DFT results

## CH2C(C)CCHCHC(C)CCHO/Ru(0001)
rev-vdW-DF2 results
nearest-neighbour C_ads–Ru_surf distance: 1.94 Å
nearest-neighbour O_ads–Ru_surf distance: 2.10 Å
d_max(C-C) within the adsorbate: 1.50 Å
C–O bond length in the adsorbate: 1.28 Å